Computed values

According to AM05, the (101) surface of MoPt5Cu4 (space group P4/mmm) (5.4 Å film) has a calculated Eg of 0.00 eV. At the HSE06 level, N substituting for O (site 3 of 6) in Sc2ZnVO6 (space group P1) (1 in 18) shows a calculated max. energy gap near EF of 2.912 eV, a calculated electronic gap between occupied and empty levels of 2.912 eV, a total spin magnetic moment of the cell of 2 μ_B and a maximum site-projected spin moment of 0.800 μ_B. At the r²SCAN level, the (100) surface of LaSc2Al2 (space group P4/mbm) (8.5 Å film) shows a density of states within about 0.2 eV of the Fermi energy of 1.144 states/eV per atom. According to r²SCAN, La2AgCu (space group P4/mmm) has an atomic volume of 25.9 Å³/atom.